Q: What does transition-state theory on optB88-vdW//r2SCAN+rVV10 give for the reaction O-H* + MoO2Cl2 → O-MoO2Cl* + HCl at a full inhibitor layer of (dimethylamino)trimethylsilane (bound by SiMe3(NMe2) + H* → SiC3H9* + C2H7N; 2.8 per nm²) on amorphous SiO2 with 4.1 OH per nm² (1.45 nm² cell, gas at 10 Pa) (remark: not checked against measurements; one patch of a glass that a learned potential made; the slab has a lower form; with estimated vibrations)?
A: The lg(r_net / s⁻¹) per site, competing pathways excluded, T = 250 °C is -7.8, the lg(r_net / s⁻¹) per site, competing pathways excluded, T = 400 °C is -6.3 and the lg(r_net / s⁻¹) per site, competing pathways excluded, T = 550 °C is -5.3.